According to r2SCAN meta-GGA, K3AsS3 (P2_13) has a density of 2.31 g/cm³, an energy above competing phases of -59 meV/atom and a cohesive energy of 3.16 eV/atom.
According to r2SCAN meta-GGA, Pa15SnN16 (Im-3m) has a density of 12.97 g/cm³, an energy above competing phases of 161 meV/atom, a cohesive energy of 7.05 eV/atom and a states at Fermi level of 0.56 per eV per atom.
According to r2SCAN meta-GGA, the manganese gallium silicide MnGaSi (I4/mmm) has a density of 6.40 g/cm³, an energy above competing phases of 122 meV/atom, a cohesive energy of 3.69 eV/atom and a states at Fermi level of 0.42 per eV per atom.
At the r2SCAN meta-GGA level, the gadolinium lutetium iridium oxide Gd8Lu7IrO24 (P-1) shows a density of 9.42 g/cm³, an energy above competing phases of 59 meV/atom and a cohesive energy of 6.99 eV/atom.
At the r²SCAN+rVV10 level, the mercury zinc telluride HgZn3Te4 (P-43m) shows a density of 6.35 g/cm³, an energy above competing phases of 10 meV/atom and a cohesive energy of 2.41 eV/atom.
According to r2SCAN meta-GGA, the silver titanium oxide Ag2Ti4O9 (C2/m) has a density of 4.92 g/cm³, an energy above competing phases of 20 meV/atom and a cohesive energy of 6.01 eV/atom.
At the r²SCAN+D4 level, La2O2Te (I4/mmm) shows a density of 6.54 g/cm³ and an energy above competing phases of -218 meV/atom.
At the r2SCAN meta-GGA level, Ti2Na2Si2O9 (Pbcn) shows a density of 3.45 g/cm³, an energy above competing phases of -26 meV/atom and a cohesive energy of 6.10 eV/atom. Experimentally, it has a density of 3.43 g/cm³ (ramsayite, specific gravity of mineral).